With DFT-HSE06, we obtain for Li₂NaPBr₆ (R-3) a volume of 26.7 Å3/atom.
With PET-MAD-S 1.6 (machine-learned potential), we obtain for Ga₂V₅ZrN₂ (Amm2) a volume of 12.5 Å3/atom.
Calculations on MgGeN2 (R3m) (+0.5% uniaxial strain along [0001]) with TPSS yield a volume of 12.1 Å3/atom.
Calculations on BaSrAg2S2Se (Cm) with WC yield a volume of 25.9 Å3/atom.